According to LMBJ, ordered Hg0.5Cd0.5S0.5Se0.5 (P63mc) (fixed HgZnSSe cell) has a theoretical smallest direct gap of 1.164 eV.
At the GGA-PBEsol level, Sc2O2Se (P-3m1) shows an average electron effective mass of 0.74 m_e.
At the HISS level, Cu3Ir4Ge2 (P-3m1) shows a theoretical bandgap of 0.00 eV.
According to r²SCAN, Ca2LaInN (P4/mmm) has a density of states within about 0.2 eV of the Fermi energy of 0.867 states/eV per atom, a ħω_p (directional average) of 3.042 eV, a Drude ħω_p (ab-plane component) of 2.997 eV, a Drude plasma frequency for light polarized along c of 3.131 eV, a direction-averaged resistivity scaling figure of merit (ρ0λ) of 18.93 10⁻¹⁶ Ω m² and a basal-plane ρλ of 21.66 10⁻¹⁶ Ω m².
According to r²SCAN+D3(BJ), CdLa3O (Pm-3m) (+1% uniaxial strain parallel to [110]) has an elastic strain energy of 0.769 meV per atom and a σ (uniaxial, tension positive) of 0.954 GPa.
At the GGA-PBEsol level, MgSn2BiAs (Cmc21) shows a ΔEf of -0.09 eV per atom.
At the DFT-LDA level, YHfInAl (P4mm) shows an atomic volume of 20.8 Å^3/atom.
At the GFN1-xTB (tight binding) level, TiO (P-62m) shows a density of states within about 0.2 eV of the Fermi energy of 0.833 states/eV per atom.
According to DFT-LDA, CdZn2Se3 (Imm2) has an atomic volume of 23.4 Å^3/atom.
At the GGA-PBEsol level, Pb3Ga2O6 (I4/mmm) shows an atomic volume of 14.0 Å^3/atom.
At the SevenNet-l3i5+D3(BJ) (machine-learned potential) level, Ca2HFCl2 (P-4m2) shows an elastic modulus C44 of 30.90 GPa, a Poisson's ratio νH in the Hill approximation of 0.277, a polycrystalline P-wave velocity of 5.566 km/s, a polycrystalline shear wave velocity of 3.093 km/s and a Debye temperature from elastic constants of 400.9 K.
According to r²SCAN+rVV10, In3SbP3As (Amm2) has a ΔEf of -0.12 eV per atom.
At the PET-OMat-S (machine-learned potential) level, ScPdGa (P-6m2) shows an elastic modulus C44 of 30.54 GPa, a Poisson's ratio νH in the Hill approximation of 0.339, a polycrystalline P-wave velocity of 4.522 km/s, a polycrystalline shear wave velocity of 2.233 km/s and a Debye temperature from elastic constants of 286.4 K.
At the AM05 level, ordered Rb0.5K0.5NbO3 (R3m) shows a theoretical smallest direct gap of 2.451 eV.
At the OFR2 level, ordered Si0.5Sn0.5 (Pmma) (+3.6% (001) biaxial strain, out-of-plane dimension fixed) shows a theoretical bandgap of 0.00 eV.
At the HISS level, MnCu (P4/mmm) (fixed MnPd cell) shows a theoretical bandgap of 0.00 eV.
According to PBE0, Ba2SnF6 (Immm) has a theoretical smallest direct gap of 6.474 eV.
According to AM05, Pb3ZnSe2Te2 (R-3m) (remark: doubtful: it includes the strain energy of another functional's geometry) has a ΔEf of -0.35 eV per atom.
At the r²SCAN+D3(BJ) level, F (R-3m) (remark: doubtful) shows an atomic volume of 14.4 Å^3/atom.
At the PET-MAD-S 1.6 (machine-learned potential) level, TiVTa6 (P4/mmm) shows a lowest zone-center optical phonon frequency (negative if imaginary) of 80.70 cm⁻¹.
According to r²SCAN+rVV10, TiWIr6 (P4/mmm) has a ΔEf of -0.60 eV per atom.
According to MACE-MPA-0 (machine-learned potential), CdCuOS (P4/nmm) (remark: without LO-TO splitting) has a highest optical phonon frequency at Γ of 533 cm⁻¹.
At the r²SCAN level, TlInCl2F4 (C2/m) shows a mean In-site bond distance (CN = 4) of 2.073 Å.
At the GGA-PBEsol level, InAsS (P21/m) shows an atomic volume of 21.3 Å^3/atom.